Simulation summary

We ran r²SCAN on CaAg3F6 (Cmmm) and found that its magnetic moment is 0.00 μB per atom.
When HfFeAl2 (Pnma) is calculated with r²SCAN, the magnetic moment is 0.05 μB per atom.